Simulation summary

Task: estimate the HSE06 result for a Sn substitutional on P (site 3 of 3) in Ga8P7As in R3, No. 146 (1 in every 14 substituted).
Answer: theoretical ε(lowest unoccupied) − ε(highest occupied) 0.000 eV

Task: estimate the HSE06 result for a C substitutional on N (site 1 of 7) in Ga2Al5N7 in R3m, No. 160 (with 14.3% carbon).
Answer: theoretical ε(lowest unoccupied) − ε(highest occupied) 0.000 eV

Task: estimate the HSE06 result for Mn substituting for Zn (site 1 of 2) in MgCd3Zn2O6 in Cm (1 in 4).
Answer: theoretical ε(lowest unoccupied) − ε(highest occupied) 1.116 eV, total magnetization of the cell 5 Bohr magnetons and largest atomic spin magnetic moment 4.242 Bohr magnetons

Task: estimate the HSE06 result for a Sn substitutional on Sb (site 7 of 8) in In3AlSb4 in Cm, No. 8 (1 in every 16 substituted).
Answer: theoretical ε(lowest unoccupied) − ε(highest occupied) 0.000 eV

Q: What does HSE12 give for VFeF6 in R-3, No. 148?
A: The theoretical ε(lowest unoccupied) − ε(highest occupied) is 3.284 eV and the largest atomic spin magnetic moment is 4.331 Bohr magnetons.

Q: What does AM05 give for a neutral vacancy on the Al sublattice (site 7 of 7) in Al7As2Sb5 in Cm, No. 8 (supercell size: 42 atoms)?
A: The theoretical ε(lowest unoccupied) − ε(highest occupied) is 0.000 eV.

Q: What does rVV10 give for a Te substitutional on Se (3-fold site) in TiSe5 in Cmcm, No. 63 (with 10% tellurium)?
A: The theoretical ε(lowest unoccupied) − ε(highest occupied) is 0.041 eV.

Task: estimate the PBEsol result for a neutral Rh interstitial in Rb2KRhCl6 in P-3m1 (30-atom cell).
Answer: theoretical ε(lowest unoccupied) − ε(highest occupied) 0.102 eV

Q: What does LDA give for Ti2Sn2S5Se3 in Cm, No. 8?
A: The theoretical ε(lowest unoccupied) − ε(highest occupied) is 0.046 eV.

Task: estimate the B3PW91 result for an Au substitutional on Hg (site 2 of 2) in CuHg2AlS4 in I-4, No. 82 (1 in every 10 substituted).
Answer: theoretical ε(lowest unoccupied) − ε(highest occupied) 0.701 eV, total magnetization of the cell 0.994 Bohr magnetons and largest atomic spin magnetic moment 0.229 Bohr magnetons

Q: What does HSE06 give for a neutral vacancy on the Al sublattice in Ga3AlP2Sb2 in Cmm2, No. 35 (supercell size: 32 atoms)?
A: The theoretical ε(lowest unoccupied) − ε(highest occupied) is 0.000 eV.

Task: estimate the PBEsol result for S substituting for Se (site 1 of 2) in Cu3Ga3Se2Te4 in Cc (1 in 4).
Answer: theoretical ε(lowest unoccupied) − ε(highest occupied) 0.142 eV

Q: What does vdW-DF give for a Ba substitutional on Rb in RbNa2Au3Bi2 in R-3m, No. 166 (1 in every 4 substituted)?
A: The theoretical ε(lowest unoccupied) − ε(highest occupied) is 0.000 eV.

Q: What does r2SCAN0 give for a Sb substitutional on Se in Cd3ZnS2Se2 in Cmm2, No. 35 (1 in every 8 substituted)?
A: The theoretical ε(lowest unoccupied) − ε(highest occupied) is 1.688 eV, the total magnetization of the cell is 1 Bohr magnetons and the largest atomic spin magnetic moment is 0.292 Bohr magnetons.

Task: estimate the HSE06 result for a neutral In-on-Sb antisite (site 3 of 3) in In2Ga2PSb3 in P3m1 (32-atom cell).
Answer: theoretical ε(lowest unoccupied) − ε(highest occupied) 0.000 eV

Task: estimate the HSE06 result for neutral Ga on the P site (site 3 of 6) in In2Ga2P3As in Pm, No. 6 (supercell size: 32 atoms).
Answer: theoretical ε(lowest unoccupied) − ε(highest occupied) 0.000 eV